{"compound": "F-transfer step from adsorbed MoF5 to the Mo(321) surface, MoF5* → MoF4* + F*", "method": "rev-vdW-DF2", "remark": "this method missed its lab check; it probably has a faster way to split", "activation energy from the adsorbed reactant [eV]": 0.03, "transition-state energy referenced to the vapor-phase reactant [eV]": -4.71}
{"compound": "reaction Ru(cymene)(chd)* → Ru(cymene)* + chd* on Ru(0001) precovered with 0.6 cymene per nm²", "system": "1.59 nm² cell, chd: 1,3-cyclohexadiene, cymene: p-cymene", "method": "rev-vdW-DF2", "remark": "this method missed its lab check on clean surfaces' barriers; DFT didn't follow the whole path; the saddle is mainly another motion than the bond's breaking", "activation energy from the adsorbed reactant [eV]": 3.75, "transition-state energy referenced to the vapor-phase reactant [eV]": 2.26}